Formula & Space group & System & Theory & Volume [Å³/atom] \\
\hline
AgGaGeO$_{4}$ & I-4, tetragonal & - & TPSS & 15.1 \\
HfTa$_{2}$Nb$_{2}$ & P-1, triclinic & - & HISS & 18.9 \\
AgTlSe$_{2}$O$_{8}$ & C2/m, monoclinic & - & PET-MAD-S 1.6 (machine-learned potential) & 15.1 \\
PbCdSn$_{2}$Se$_{4}$ & P2/m, monoclinic & under uniaxial strain of +0.75% in the [100] direction & r²SCAN & 26.8 \\